Computed values

clean monoclinic ZrO2(001) surface, Cl atom (bonded to 2 Zr of the surface) of reacted SiMe3Cl (split into C3H9Si (on O) and Cl (on Zr)), coverage 0.93 per nm² | r2SCAN+rVV10 (remark: the surface is metastable, as it has a lower form; other products may be lower) | shortest bond length Cl-Zr (to the surface): 2.48 Å | longest bond length Cl-Zr (to the surface): 2.90 Å | height above the adsorbate-free surface's top heavy atom: 0.9 Å